First-principles data

Within r2SCAN+rVV10, Hf0.5Zr0.5O2 (Pca2₁) doped with Te at 6.25% of the cation sublattice (zero stress, single Hf15Zr15Te2O64 SQS cell, homogeneous polarization switching with polar and spacer layers interchanged) (remark: another path to the same state is lower) is found to have a volume per cation site (TS) of 36.44 Å^3 and a computed VBM–CBM gap (at the transition state) of 3.47 eV.

the gas-phase ion-pair formation e⁻ + W(CO)5(NCMe) → W(CO)5⁻ + MeCN⁺ + e⁻ (NCMe: acetonitrile) was studied in ωB97M-V//ωB97X-D3(BJ) (remark: not checked against measurements), where its thermodynamic threshold energy at 0 K equals 11.25 eV.

Within HSE06 on r2SCAN geometries, a Zn atom (bonded to 4 O at 1.91 to 2.08 Å) in amorphous In-Ga-Zn oxide (In:Ga:Zn = 3:1:2) (defect-free, quenched sample 6) (remark: such values missed their lab check; a learned potential made the glass) is found to have a C_Q(⁶⁷Zn) of -21.8 MHz.

Within HSE06 ΔSCF on r2SCAN+rVV10 geometries, a B atom (in B2H6; bonded to 3 H, and to O of the surface) of reacted B2H6 (rearranged) on HfO2(-111) (monoclinic, hydroxylated, 2.3 terminal OH nm⁻² + 2.3 bridging OH nm⁻²) (coverage = 0.76/nm2) (remark: not checked against measurements; other products may be lower) is found to have a B 1s core-level shift with respect to B bound to 4 H and another B in gaseous B2H6 of -1.13 eV.

An O atom (bonded to 2 Ga and 2 Zn; 3.25 Å from the defect) at an O vacancy (charge 0; the missing O was bonded to 2 In and 2 Zn; nearest metals Zn at 1.6 Å, Zn at 1.9 Å, In at 2.1 Å, In at 2.5 Å and Ga at 3.4 Å) in amorphous In-Ga-Zn oxide (In:Ga:Zn = 2:1:1) was studied in r2SCAN meta-GGA (remark: not checked against measurements; a learned potential made the glass; with the core hole its sign may differ), where its initial-state O 1s core-level shift (CLS) from the mean O binding energy in the defect-free film equals 0.52 eV and its defect-induced initial-state shift in the O 1s binding energy of the same atom equals 0.06 eV.

MoO2Cl2 adsorbed on a full inhibitor layer of butylphosphonic acid (bound by BuPO3H2 + OH* → PC4H10O3* + H2O; 5.4 per nm²), less one molecule per cell, on amorphous Al2O3 with 7.2 OH per 100 Å² of surface (1.11 nm² supercell) was studied in r2SCAN+rVV10 (remark: not checked against measurements; includes a rearrangement of the surface; one patch of a glass that a learned potential made; the reference layer relaxed to a lower form; the slab has a lower form), where its adsorption energy for molecular (undissociated) adsorption, negative if favorable equals -1.21 eV.

Within r2SCAN+rVV10, single Cu atom on freestanding 1H-phase MoS2 monolayer with both S atoms removed from each of two neighbouring columns (remark: not checked against measurements; leaving the opening costs more) is found to have a trans-sheet penetration energy barrier measured from the as-landed position of 1.51 eV.

Within r2SCAN + a Boltzmann size-effect model, FeB-type titanium monosilicide ((101) surface orientation, [010] transport direction, no grain boundaries, purely diffuse surface scattering) (remark: not checked against measurements; its bulk resistivity comes from a calculation that missed its lab check) is found to have a 295 K resistivity of a 5 nm-thick film of 47.2 uOhm cm, a 295 K resistivity of a 10 nm-thick film of 34.4 uOhm cm and a 295 K resistivity of a 20 nm-thick film of 27.2 uOhm cm.

the I_Si defect at a site 2.1 Å beneath the Ru/Si-terminated (110) surface of CsCl-structured RuSi was studied in rev-vdW-DF2 (remark: this method missed its lab check on pure metals), where its incorporation energy of I in place of Si (I supplied by gaseous HI minus ½ H2, displaced atom going to crystalline Si) equals 4.88 eV and its ΔE_seg (this site minus the equivalent site at 4.2 Å depth) equals -0.04 eV.

Nitrogen replacing oxygen (NO) in alpha-quartz silicon(IV) oxide (#154) (lowest-energy configuration for each charge state) was studied in DD-r2SCAN (remark: the supercell may bias an open shell's anisotropy; not checked against measurements), where its formation energy sensitivity to equibiaxial tensile strain in the (001) plane for the defect with charge 0, ∂E_form/∂ε equals -14 meV/%, its rate of change of the formation energy with uniaxial-stress tensile strain along [100], q = 0, lowest value over orientations equals -17 meV/% and its rate of change of the formation energy with uniaxial-stress tensile strain along [100], q = 0, highest value over orientations equals 4 meV/%.

Within r2SCAN-D4//PBE0-D3(BJ), the gas-phase reaction Ir(MeCp)(chd) → Ir(chd) + MeCp (chd: 1,3-cyclohexadiene) (remark: not checked against measurements) is found to have an enthalpy of reaction at 298 K of 489.1 kJ/mol.

the reaction Cu(Cp)* → Cu(cyclo[CCHCHCHCH])* + H* on Al-terminated θ-CuAl2(001) was studied in optB88-vdW//rev-vdW-DF2 (remark: this method puts whole depositions too far uphill), where its reaction energy with each species adsorbed separately equals 0.07 eV.